Simulation summary

V_O + 2H defect close to the β-Ga2O3(-201)/amorphous SiO2 interface, depth 1.0 Å in β-Ga2O3 (from interface 1)
functional: r2SCAN meta-GGA
remark: one site in one model; includes a wider rearrangement of the stack; its depth differs with its charge; not checked against measurements
EB (positive = exothermic binding) from 2 atomic H, same charge +2 on both sides of the reaction: 5.37 eV
EB (positive = exothermic binding) from 2 atomic H, same charge +1 on both sides of the reaction: 5.37 eV
binding energy (positive if bound) relative to 2 free H atoms (Fermi level at mid-gap of β-Ga2O3): 5.37 eV